Relaxed structures from a DFT study of Sb substituting for Si at the coincidence interface of tetragonal WSi2(110) with N-terminated TiN(111)

They can include metastable forms and reference structures, such as a clean host or a free molecule. Learned potentials proposed many of the starting structures, and made any amorphous part.

A slab (N36SbSi51Ti27W26), relaxed in r2SCAN with the first 30 atoms held:
141
Lattice="9.0291 0 0 4.4596 7.8509 0 0 0 35.81" pbc="T T F"
Ti 9.008 3.496 12.332
Ti 1.488 0.871 12.423
Ti 7.527 0.857 12.367
Ti 6.018 3.502 12.382
Ti 4.458 6.132 12.35
Ti 7.488 6.1 12.364
Ti 10.525 6.139 12.375
Ti 4.536 0.872 12.461
Ti 3.003 3.52 12.505
N 0.054 0.028 13.44
N 6.02 0.035 13.446
N 10.409 2.684 13.41
N 3.004 5.223 13.431
N 7.472 7.735 13.411
N 4.603 2.68 13.467
N 8.992 5.24 13.517
N 7.53 2.649 13.585
N 6.009 5.255 13.58
Si 9.947 2.996 15.145
W 7.517 4.397 15.073
Si 7.518 1.8 15.235
Si 5.136 3.008 15.206
Si 5.261 5.669 15.233
Si 9.708 5.662 15.187
Si 7.502 7.181 15.15
W 0.703 0.423 15.442
W 5.338 0.416 15.47
W 2.986 4.462 15.484
Si 2.984 1.752 15.637
Si 12.005 7.001 15.594
Sb 1.515 0.886 5.137
N 0.095 0.059 6.427
N 2.936 0.062 6.423
N 1.5 2.528 6.423
N 6.026 0.002 6.473
N 4.489 2.617 6.531
N 7.531 2.617 6.524
N 9.008 5.247 6.468
N 12.004 5.245 6.474
N 5.991 5.262 6.524
Ti 10.504 4.38 7.241
Ti 8.993 6.977 7.24
Ti 11.981 6.977 7.244
Ti 6.009 1.744 7.287
Ti 4.481 4.369 7.288
Ti 7.498 4.369 7.268
Ti 3.086 1.8 7.483
Ti 8.937 1.799 7.468
Ti 5.974 6.888 7.469
N 4.513 0.878 8.743
N 7.532 0.872 8.729
N 2.99 3.497 8.744
N 9.033 3.499 8.733
N 4.475 6.125 8.731
N 7.5 6.131 8.732
N 10.506 6.118 8.695
N 1.526 0.891 8.812
N 6.003 3.499 8.773
Ti 6.038 0.021 9.91
Ti 7.503 2.642 9.935
Ti 2.993 5.242 9.912
Ti 6.003 5.224 9.935
Ti 8.991 5.239 9.889
Ti 0.019 0.018 9.952
Ti 3.02 0.016 9.959
Ti 1.509 2.62 9.96
Ti 4.526 2.638 9.972
N 6.022 1.753 11.148
N 9.023 1.759 11.131
N 4.495 4.373 11.148
N 7.505 4.374 11.139
N 10.518 4.382 11.125
N 5.985 6.981 11.131
N 9.002 6.985 11.127
N 3.02 1.762 11.168
N 11.993 6.987 11.156
Si 8.595 5.018 17.496
Si 6.388 1.121 17.641
W 8.633 2.42 17.612
Si 6.396 3.738 17.56
Si 10.871 3.747 17.636
Si 4.117 5.025 17.646
W 6.355 6.334 17.614
Si 8.615 7.625 17.632
Si 1.863 1.099 17.709
W 4.142 2.426 17.689
W 10.856 6.336 17.698
Si 13.129 7.657 17.681
W 0.751 0.453 19.919
W 5.264 0.459 19.914
Si 3.016 1.77 19.92
Si 7.529 1.775 19.885
Si 5.252 3.072 19.925
Si 9.75 3.07 19.897
W 2.985 4.373 19.913
W 7.499 4.379 19.887
Si 5.248 5.694 19.888
Si 9.743 5.686 19.909
Si 7.473 6.984 19.895
Si 11.976 6.986 19.915
Si 1.876 1.106 22.185
Si 6.388 1.106 22.169
W 4.125 2.423 22.182
W 8.635 2.424 22.163
Si 6.389 3.733 22.165
Si 10.891 3.723 22.18
Si 4.101 5.031 22.171
Si 8.613 5.029 22.184
W 6.362 6.335 22.158
W 10.869 6.334 22.168
Si 8.608 7.654 22.18
Si 13.123 7.653 22.2
W 0.729 0.439 24.383
W 5.274 0.445 24.403
Si 5.248 3.066 24.445
W 2.975 4.388 24.438
W 7.51 4.383 24.439
Si 5.249 5.691 24.437
Si 2.98 1.74 24.534
Si 7.513 1.754 24.473
Si 9.76 3.028 24.463
Si 9.761 5.688 24.471
Si 7.467 7.04 24.455
Si 11.993 7.012 24.474
Si 10.954 3.421 26.642
Si 4.087 5.117 26.632
W 6.338 6.351 26.63
W 4.221 2.425 26.67
W 8.58 2.481 26.695
Si 6.384 3.704 26.732
Si 8.564 5.206 26.654
Si 8.603 7.727 26.7
Si 13.204 7.765 26.738
Si 6.395 1.017 26.771
W 10.867 6.335 26.751
W 9.675 4.312 28.587
W 3.197 4.103 28.699
Si 5.53 5.222 28.651
Si 7.563 3.009 28.942
Si 5.266 2.735 29.061
Si 11.157 6.241 29.236
